Computed values

Task: estimate the CCSD(T)//PBE0-D3(BJ) result for the gas-phase reaction BiH2(hmds) → BiH2 + hmds (hmds: bis(trimethylsilyl)amido) (remark: not checked against measurements).
Answer: bond-breaking enthalpy at 298 K 247.7 kJ mol⁻¹